Simulation summary

Formula, System, Theory, Surface energy γ [J/m2]
zinc-blende AlN, "(110) surface, 7.8-Å-thick slab", SevenNet-l3i5 (machine-learned potential), 2.24